Computed values

Pmn21 WTe2(001) on P63/mmc NiSb(0001) | r²SCAN+rVV10 | shortest film–substrate distance: 2.47 angstrom | work function of the film minus that of the substrate: -0.05 eV
PbTi₀.₅Sn₀.₅O₃/BaSn₀.₂₅Hf₀.₇₅O₃ heterojunction (substrate: Sr₀.₅Pb₀.₅ZrO₃(001)) | a dielectric-dependent hybrid with spin–orbit coupling (remark: this method failed a lab check: barrier for electrons) | conduction band discontinuity ΔE_c (positive if higher in the second layer): 2.069 eV
fcc Co (110) on top of ScNiSb (110) | r²SCAN+rVV10 (remark: this method failed a lab check: work of separation) | ideal work of separation (W_sep): 3.09 J m-2
P4/mmm MnGa(001) on F-43m TaRuSb(100) | r²SCAN+rVV10 | shortest film–substrate distance: 2.51 angstrom
InAs (110) on top of Si₃Ge (112) [diamond structure (110)] | r²SCAN+rVV10 | ideal work of separation (W_sep): 1.54 J m-2 | shortest film–substrate distance: 2.36 angstrom | potential step due to the interface dipole: -0.55 eV
RbIO₃ (112̄0) covered by AlP (110) | r²SCAN+rVV10 with HSE06 band edges | valence band discontinuity ΔE_v (positive if higher in the film): 1.67 eV | conduction band discontinuity ΔE_c (positive if higher in the film): 0.34 eV
Au₂Bi/AlN (0001) | r²SCAN with HSE06 band edges (remark: this method failed its lab check) | electron Schottky barrier: 2.23 eV | hole Schottky barrier: 3.38 eV
YSi (001) on top of CoAl₂O₄ (110) | r²SCAN+rVV10 | shortest film–substrate distance: 2.14 angstrom | potential step due to the interface dipole: -1.06 eV
Hf₀.₆P₀.₄O₁.₆N₀.₄/4H-SiC interface | r²SCAN with hybrid band edges (remark: a learned potential made the glass; this method failed a lab check: barrier for electrons) | electron injection barrier: 1.714 eV
CoAl/diamond (110) | r2SCAN | energy per unit interface area: 3.89 J m-2
VFeSb (100) on top of Cu₂ZnSnSe₄ (100) | r²SCAN+rVV10 | ideal work of separation (W_sep): 1.86 J m-2 | shortest film–substrate distance: 2.39 angstrom | potential step due to the interface dipole: -0.83 eV
GeSe (100) covered by ZnCO₃ (101̄4) | r²SCAN+rVV10 with HSE06 band edges | valence band discontinuity ΔE_v (positive if higher in the film): -3.30 eV | conduction band discontinuity ΔE_c (positive if higher in the film): 1.21 eV